First-principles data

the gas-phase dissociation GeH3(OtBu) → GeH3 + OtBu
functional: ωB97M-V//ωB97X-D3(BJ)
remark: not checked against measurements
BDE at 0 K: 3.69 eV